{"compound": "α-cristobalite SiO2(101) with 4.9 single silanols per nm²", "system": "reaction O-SiH2Me* + H2O → O-SiHMe(OH)* + H2 (co-reactant's ligand exchange; following O-H* + SiH3Me → O-SiH2Me* + H2; the grafted Si is bonded to one O of the surface), 1.63 nm² cell", "method": "HSE06-D3(BJ)//r²SCAN+rVV10", "remark": "r2SCAN+rVV10 missed its lab check on barriers", "forward barrier from the adsorbed state [eV]": 1.35, "E(TS) − E(separated reactants) [eV]": 0.70, "backward activation energy from the adsorbed product complex [eV]": 2.07}